At the r2SCAN+rVV10 level, the band of the Si-O stretch of OH bonded to Si (mixed with the motion of the slab's own bonds; one mode per cell) at the reacting site before the step O-H* + SiMe3(OEt) → O-SiMe3* + EtOH on amorphous SiO2 with 4.1 OH per nm² (1.5 nm² cell) (remark: one small patch, and a learned potential made the glass; less sure, as it couples to atoms that were held) shows a weight of the assigned motion in the band of 76 %.
At the r2SCAN+rVV10 level, the band of the symmetric Mo-F stretch of F bonded to Mo (mixed with the motion of the slab's own bonds; one mode per cell) at the reacting site after the step N-H* + MoF6 → N-MoF5* + HF on β-Si3N4(0001) with 6.0 NH2 and 6.0 NH per nm² (1.5 nm² cell) (remark: other bonds also changed, which the equation doesn't show; the product may have lower forms; less sure, as it couples to atoms that were held) shows a weight of the assigned motion in the band of 40 %.
At the r2SCAN+rVV10 level, the band of the symmetric Hf-O stretch of OH bonded to two Hf (2 modes per cell) at the reacting site after the step O-H* + HfCl4 → O-HfCl3* + HCl on amorphous HfO2 with 6.7 OH/nm² (1.2 nm² surface cell) (remark: one small patch, and a learned potential made the glass; the product may have lower forms; less sure, as it couples to atoms that were held) shows a weight of the assigned motion in the band of 80 %.
At the r2SCAN+rVV10 level, the band of the rock of CH3 bonded to N (mixed with the antisymmetric deformation of CH3 bonded to N; the higher in wavenumber of 2 such; 4 modes per cell) at the reacting site after the step Ti(NMe2)4 → Ti(NMe2)3* + NMe2* on Ru(0001)-(2×2)-O (hcp hollow, 1/4 ML) (1.0 nm² surface cell) (remark: the product may have lower forms) shows a weight of the assigned motion in the band of 73 %.
According to r2SCAN+rVV10, the band of the skeletal bend at Si bonded to two C, N and O (mixed with the skeletal bend at N bonded to two C and Si; In-O stretch of OH bonded to Ga and In; one mode per cell) at the reacting site before the step O-H* + O-SiMe2(NMe2)* → (O)2SiMe2* + HNMe2 (earlier: SiMe2(NMe2)2 binds at O-H and loses NMe2 as HNMe2) on amorphous InGaZnO4 with 6.9 OH/nm² (1.2 nm² surface cell) (remark: one small patch, and a learned potential made the glass; less sure, as it couples to atoms that were held) has a weight of the assigned motion in the band of 24 %.